Simulation summary

stishovite (SiO2), (100) face, 8.4 Å film by LAK => electron affinity 3.48 eV [measured: SiO2 (phase not stated): electron affinity 0.9 eV]
ZrNiAl in P-62m, Ga substituting for Al, 11.1% Ga by MS2 => density of states within about 0.4 eV of the Fermi level 0.537 states/eV per atom